DFT results

| compound | space group | case | method | remark | result |
|---|---|---|---|---|---|
| Al5 As4 Ga1 Sb2 | Cm | - | WC | doubtful | hole effective mass mh* harmonically averaged over directions 0.184 m₀ |
| beta-V2O5 | P21/m | sheet, 2 layers | r²SCAN | doubtful | hole effective mass mh* harmonically averaged over directions 3.463 m₀ |
| In4 S1 Se3 | Cm | - | TPSS | - | hole effective mass mh* harmonically averaged over directions 0.223 m₀ |
| α-hafnium chloronitride | - | ultrathin sheet, 2L | GLLB-SC | - | hole effective mass mh* harmonically averaged over directions 0.407 m₀ |
| Ga8Te3SeS4 | - | sheet | GLLB-SC | - | hole effective mass mh* harmonically averaged over directions 0.207 m₀ |
| S3 Sb4 Se3 | P2_1/m | - | r²SCAN | - | hole effective mass mh* harmonically averaged over directions 0.829 m₀ |
| Ti2SnSi3O12 | P1 | - | r2SCAN+rVV10 | - | hole effective mass mh* harmonically averaged over directions 4.627 m₀; enthalpy of mixing ΔH_mix from the P2 end members TiSiO4 and SnSiO4 -1.576 meV/atom |
| barium metatantalate | Pbam | - | PBE | - | hole effective mass mh* harmonically averaged over directions 1.679 m₀ |
| Al4HfZrO10 (aluminum hafnium zirconium oxide) | Amm2 | - | PBEsol | - | hole effective mass mh* harmonically averaged over directions 1.094 m₀ |
| Al5 As3 P1 Sb1 | Cm | - | r2SCAN+D3(BJ) | - | hole effective mass mh* harmonically averaged over directions 0.345 m₀ |
| 3R-molybdenum(IV) selenide | - | ultrathin sheet, 4L | rev-vdW-DF2 | - | hole effective mass mh* harmonically averaged over directions 1.018 m₀ |
| Pt4 S3 Se1 Te4 | - | ultrathin sheet | r²SCAN | doubtful | hole effective mass mh* harmonically averaged over directions 1.774 m₀ |
| Ga4Sc3AlO12 | P1 | - | r2SCAN+rVV10 | - | hole effective mass mh* harmonically averaged over directions 4.207 m₀; enthalpy of mixing ΔH_mix from the Cm end members GaAlO3 and GaScO3 -23.95 meV/atom |
| C2 Ge1 Si3 | C222_1 | - | PBEsol | doubtful: the gap is so narrow that the bands may be inverted | hole effective mass mh* harmonically averaged over directions 0.361 m₀ |
| Al1 As2 Ga1 In3 P3 | Pm | - | LDA | doubtful: the gap is so narrow that the bands may be inverted | hole effective mass mh* harmonically averaged over directions 0.122 m₀ |
| Nb1 O8 Sc1 Ta1 Y1 | P2 | - | PBEsol | - | hole effective mass mh* harmonically averaged over directions 1.998 m₀; enthalpy of mixing ΔH_mix from the P2 end members YScTa2O8 and YScNb2O8 1.446 meV/atom |
| CsRbTiF6 (cesium rubidium titanium fluoride) | P3m1 | - | PBEsol | doubtful | hole effective mass mh* harmonically averaged over directions 8.085 m₀ |
| TlInAl2Br8 (thallium indium aluminum bromide) | P-1 | - | rev-vdW-DF2 | doubtful | hole effective mass mh* harmonically averaged over directions 1.129 m₀ |
| MnPtS4 (manganese platinum sulfide) | P2/m | ultrathin sheet, thickness 1 layer | rev-vdW-DF2 | - | hole effective mass mh* harmonically averaged over directions 0.632 m₀; max. atomic spin moment ms 2.906 μB |
| zirconium orthogermanate | Cmmm | - | SCAN | - | hole effective mass mh* harmonically averaged over directions 1.684 m₀ |
| InScGa2O6 (indium scandium gallium oxide) | R3 | - | LDA | doubtful | hole effective mass mh* harmonically averaged over directions 1.860 m₀ |
| zinc(II) fluoride | P6_222 | - | r²SCAN | - | hole effective mass mh* harmonically averaged over directions 2.037 m₀ |
| Mo1 S2 Se2 W1 | Cm | ultrathin sheet, 2L | PBE+D3(BJ) | - | hole effective mass mh* harmonically averaged over directions 1.114 m₀ |
| S1 Se1 Sn1 | Cm | - | PBE+D3(BJ) | doubtful | hole effective mass mh* harmonically averaged over directions 0.733 m₀ |